Calculated properties

CuN3 (I4_1/amd) by r2SCAN+rVV10 => volume per atom 11.4 A^3/atom
Cu2CdSnTe3Se (Cm) by r2SCAN+rVV10 => volume per atom 28.3 A^3/atom
SrLaCoO4 (I4mm) by r2SCAN+U => volume per atom 12.7 A^3/atom
BaCa2In6O12 (P-6) by r²SCAN => volume per atom 13.2 A^3/atom